Mn2FePd (Pmm2), under 4 GPa by PET-OMat-S (machine-learned potential) (remark: without LO-TO splitting) → ω_max(Γ) 271 cm-1
AuAg2 (C2/m), biaxial ε_∥ = -1.5%, (001) plane by DFT-PBEsol → DOS near E_F (about ±0.2 eV) 0.261 states/eV per atom, energy difference ΔE with respect to the unstrained lattice 3.809 meV/atom, direction-averaged in-plane stress σ_ip (positive for tension) -2.684 GPa